First-principles data

[r2SCAN+rVV10//rev-vdW-DF2] HCOO adsorbed on Ru(0001) precovered with 2.5 acac per nm², 1.59 nm² cell, acac: acetylacetonate (remark: the same calculation in rev-vdW-DF2 missed its lab check on clean surfaces): formation energy taking H2O(g), CH4(g) and H2(g) as reference states = 0.66 eV
[HISS] In vacancy near the heterointerface of In0.5Ga0.5As grown pseudomorphically on InP(001), 6.7 Å into the InP from interface 1, at a site bonded to 4 P, Fermi level at the VBM of In0.5Ga0.5As, against tetragonal In (remark: one site in one model; the defect moves or rebonds away from this site; not converged with the cell's size; a hybrid's energy for a metal is a doubtful reference; not checked against measurements): formation energy of the -1 charge state = 5.60 eV
[HISS] arsenic vacancy near the interface of (110)-oriented GaAs with HfO2, 3.1 Å into the GaAs from interface 1, the upper (110) face of GaAs against HfO2, at a site bonded to 4 Ga, Fermi level at the VBM of GaAs, against grey As (remark: one site in one model; the defect moves or rebonds away from this site; not checked against measurements): formation energy of the +1 charge state = 1.86 eV, formation energy of the 0 charge state = 2.88 eV, formation energy of the -1 charge state = 3.58 eV, formation energy of the -2 charge state = 5.20 eV
[r2SCAN] interstitial Ga near the interface of amorphous SiO2 on amorphous InGaZnO4 (model 2), 2.3 Å into the amorphous SiO2 from interface 2, bonded to 5 O at charge +3, bonded to 1 O at charge +1, Fermi level at the VBM of amorphous InGaZnO4, against α-Ga (remark: one site in one model; not converged with the cell's size; an unsure charge correction; its depth differs with its charge; not checked against measurements): formation energy of the +3 charge state = -5.53 eV
[HSE06] interstitial H near the SiO2/Ge(001) interface, 0.4 Å into the amorphous SiO2 from interface 2, bonded to 1 O at charge +1, bonded to 1 O at charge -1, Fermi level at the VBM of Ge, against H2 molecules (remark: one site in one model; the H stays a proton, with its electrons on the stack's own atoms; not checked against measurements): formation energy of the 0 charge state = 0.91 eV
[rev-vdW-DF2] H on NbSi2(10-12), Si-terminated and precovered with 11.7 Si adatoms/nm², surface cell area 1.53 nm² (remark: this method missed its lab check on clean surfaces; the layer has a lower arrangement that the search missed): E_form (ref. H2(g)) = -0.54 eV, coverage-induced change in adsorption energy from the clean surface (positive if weaker) = -0.09 eV
[optB88-vdW//rev-vdW-DF2] atomic H adsorbate on the Si termination of CoSi2(111) after preadsorption of Cl to an areal density of 9.0 atoms/nm², surface cell area 1.12 nm² (remark: the same calculation in rev-vdW-DF2 missed its lab check on clean surfaces; the surface itself rearranges; may include a further rebuilding of the surface): E_form (ref. H2(g)) = -0.16 eV, coverage-induced change in adsorption energy from the clean surface (positive if weaker) = 0.15 eV
[r2SCAN+rVV10//rev-vdW-DF2] AlHI on aluminum-terminated D0₂₃-structured ZrAl3(110) (remark: the same calculation in rev-vdW-DF2 missed its lab check): formation energy relative to Al(s) and HI(g) = -1.98 eV
[HISS] interstitial H near the GeO2/Ge(111) interface, 5.8 Å into the amorphous GeO2 from interface 1, bonded to 1 O at charge +1, bonded to 1 O at charge -1, Fermi level at the VBM of Ge, against H2 molecules (remark: one site in one model; the H stays a proton, with its electrons on the stack's own atoms; not checked against measurements): formation energy of the 0 charge state = 1.27 eV
[rev-vdW-DF2] NH2NH on Ir(111) with 7.8 preadsorbed Cl atoms per nm², surface cell area 1.03 nm² (remark: this method missed its lab check on clean surfaces; the search may have missed a lower arrangement of the layer): formation energy relative to NH3(g) and H2(g) = 0.66 eV, coverage-induced change in adsorption energy from the clean surface (positive if weaker) = 0.32 eV
[rev-vdW-DF2] Al/Ru-terminated RuAl(110) with adsorbed CCHCHCCHC (remark: this method missed its lab check): formation energy relative to CH4(g) and H2(g) = 6.55 eV
[HISS] Al vacancy near the heterointerface of Al0.25Ga0.75N grown pseudomorphically on GaN(0001), 3.5 Å into the Al0.25Ga0.75N from interface 2, the N face, (000-1), of GaN against Al0.25Ga0.75N, at a site bonded to 4 N, Fermi level at the VBM of GaN, against fcc Al (remark: one site in one model; a hybrid's energy for a metal is a doubtful reference; not checked against measurements): formation energy of the 0 charge state = 10.09 eV, formation energy of the -1 charge state = 11.72 eV, formation energy of the -2 charge state = 13.90 eV, formation energy of the -3 charge state = 16.53 eV